{"compound": "gas-phase reaction Hf(OMe)3(OtBu) → Hf(OMe)3 + OtBu", "method": "r2SCAN-D4//PBE0-D3(BJ)", "remark": "not checked against measurements", "BDE_298 [kJ/mol]": 470.7}
{"compound": "gas-phase reaction LiH → Li + H", "method": "ωB97M-V//PBE0-D3(BJ)", "remark": "not checked against measurements", "BDE_298 [kJ/mol]": 247.4, "ΔG (298 K, 1 bar) [kJ/mol]": 223, "ΔG (500 K, 1 bar) [kJ/mol]": 205, "ΔG (700 K, 1 bar) [kJ/mol]": 187}
{"compound": "gas-phase reaction V(NtBu)Br3 → V(NtBu)Br2 + Br", "method": "ωB97M(2)//PBE0-D3(BJ)", "BDE_298 [kJ/mol]": 329.2}
{"compound": "gas-phase reaction SiH3(NiPr2) → SiH2(NiPr2) + H", "method": "r2SCAN-D4//PBE0-D3(BJ)", "BDE_298 [kJ/mol]": 350.9}